Crystal  Symmetry  System  Method  Calculated VBM–CBM gap [eV]  expt.
intermetallic Nb4Ag3  P6/mmm  keeping the Nb4Cu3 lattice  LDA  0.00  -
HNiOF  R3m  spins parallel  MGGAC  3.19  -
vanadium zinc nitride (V3ZnN2)  P63/mmc  keeping the Ti3ZnN2 lattice  PBEsol+DMFT  0.00  -
L12 Co3Pt  -  keeping the PtCu3 lattice  GGA-PBEsol  0.00  -
intermetallic Ti4MoRh3  P4/mmm  -  r²SCAN  0.00  -
ThSi2-type YSi2  I41/amd  -  HISS  0.00  YSi2 (phase not stated): band gap 0 eV (metallic, no gap)
C10H6N4O4  Fmmm  -  HISS  3.43  -
C4Cl3CoO4Si  R3  -  r²SCAN  4.13  -
intermetallic CaZn2Ga  R-3m  keeping the CaCu2Ga lattice  HSE  0.00  -
titanium cobalt sulfide (Ti3CoS6)  R3  R3 configuration, 45% heteroatomic pairs  r²SCAN  0.00  Co0.3333TiS2 (alloy): band gap 0 eV (a metal, no gap)
lanthanum lutetium aluminum oxide (LaLuAl2O6)  P4/mmm  P = 6 GPa  SCAN0  5.79  -
In4Al2P3Sb2As  R3  -0.75% biaxial strain in the (10-10) plane  evGW@r²SCAN  0.51  -
TiCo4Ge3  I4/mmm  +2.4% biaxial strain in the (001) plane  PBEsol+DMFT  0.00  -
magnesium titanium oxide (Mg6TiO8)  Fm-3m  uniaxially strained by +2% along [001]  HSE  5.52  -
scandium iron aluminum silicide (Sc2FeAl4Si2)  I4/mmm  -  HSE  0.00  -
α-CdUO4  -  biaxially strained by +4.5% in the (0001) plane, cell otherwise fixed  HSE  3.40  -